Simulation summary

r2SCAN meta-GGA gives tetragonal AsCo4Mn3 (I4/mmm) a minimum cobalt–arsenic bond distance d_min of 2.46 angstrom and a minimum manganese–cobalt bond distance d_min of 2.46 angstrom.